Calculated properties

GaBAs₂ in I-42d, #122 was studied in G0W0 with spin-orbit coupling, where its computed band gap equals 1.58 eV.

Within r²SCAN, Mo₂Ti₆N₉ in Imm2, #44 is found to have a formation energy of -1.51 eV/atom.

the Nb₄BS₄(100) surface in I4/mcm, #140 was studied in r²SCAN, where its work function equals 5.66 eV.

Within r2SCAN+rVV10, Ga₂LiNaTe₄ in I-4, #82 is found to have a shear modulus of 9 GPa and a Young's modulus of 24 GPa.